{"compound": "Ba3SnTi2O9", "space_group": "P4/mmm", "system": "-0.8% uniaxial strain along [001]", "method": "rigid-ion Morse (force field)", "strain energy [meV atom⁻¹]": 0.450, "uniaxial stress (+ tensile, − compressive) [GPa]": -1.374}
{"compound": "Au4InBi", "space_group": "P-6m2", "method": "WC", "electronic density of states near the Fermi level (within about 0.2 eV) [states/eV per atom]": 0.388}
{"compound": "As4Mg7Mn", "space_group": "P-42m", "system": "external pressure of 2 GPa", "method": "DFT-PBE", "V/N [Å³/atom]": 22.0}
{"compound": "CrMo5N8Zr2", "space_group": "P2/m", "system": "(001) plane strained biaxially by +3.6%, remaining dimensions unchanged", "method": "DFT-PBEsol", "average nearest-neighbor distance ⟨dNN⟩ [Å]": 2.178, "shortest Zr nearest-neighbour distance [Å]": 2.273, "first-shell Zr bond distance (max.) [Å]": 2.310}